Q: What does PET-MAD-S 1.6 (machine-learned potential) give for Cd₂Zn₄S₅Se (R3m)?
A: The bulk modulus B is 66 GPa.

Task: estimate the PBEsol result for Sn₃Ge₂Si₃ (P3m1).
Answer: bulk modulus B 59 GPa

Q: What does MACE-MPA-0 (machine-learned potential) give for Ca2IrCuN2 (Pmmm)?
A: The bulk modulus B is 78 GPa.

Task: estimate the PET-MAD-S 1.6 (machine-learned potential) result for Mg3Zn3S2Te2Se2 (Cm).
Answer: bulk modulus B 50 GPa

Q: What does PET-OMat-S (machine-learned potential) give for Zn3InAlSe6 (R3)?
A: The bulk modulus B is 37 GPa.

Task: estimate the PET-OMat-S (machine-learned potential) result for Mg₂Cu₃Ge (R3̄m).
Answer: bulk modulus B 87 GPa

Q: What does PBEsol give for NbPd₅Zn (P4/mmm)?
A: The bulk modulus B is 176 GPa.

Q: What does PBEsol give for V₄AlC₂P (P6̄m2)?
A: The bulk modulus B is 205 GPa.

Q: What does PBEsol give for TaZnNi (P63/mmc)?
A: The bulk modulus B is 199 GPa.

Task: estimate the MACE-MPA-0 (machine-learned potential) result for CsRb₃TlBr₅ (P1).
Answer: bulk modulus B 12 GPa

Q: What does HSE06 give for Ca3YLu2Ir6 (Cmmm)?
A: The bulk modulus B is 112 GPa.

Task: estimate the PET-OMAD-S (machine-learned potential) result for Hf₃TaCN₃ (Pm3̄m).
Answer: bulk modulus B 266 GPa